Computed values

| crystal | space group | case | functional | calculated direct band gap [eV] | experimental value |
|---|---|---|---|---|---|
| ZnPS3 | C2/m | sheet, 3 layers | HSE06@PBE | 3.505 | - |
| GeBiSbS4 | R3m | - | DFT (PBEsol) | 0.465 | - |
| (110)-oriented chalcopyrite CuGaSe2 surface | - | d_slab = 4.0 Å | DFT (PBEsol) | 1.890 | bulk CuGaSe2 (chalcopyrite, I-42d): band gap = 1.7 eV |
| (100)-oriented monoclinic Sc2O3 surface | C2/m | d_slab = 16.9 Å | DFT (PBEsol) | 3.766 | bulk Sc2O3 (Ia-3): band gap = 6.0 eV (approximate) |
| CdI2-type MgBr2 | P-3m1 | sheet, 2 layers | PBE+D3(BJ) | 4.699 | bulk MgBr2 (P-3m1): band gap = 8.2 eV |
| (001)-oriented monoclinic PtPdSe2S2 surface | P2_1/c | d_slab = 11.2 Å | HSE06@PBE | 0.464 | - |
| vacancy-ordered double perovskite Cs2TeCl6 | - | - | hybrid DFT (HSE06) | 3.696 | - |
| GaAlN2 | P3m1 | (11-20) surface, 4.7 Å film | GLLB-SC | 3.796 | - |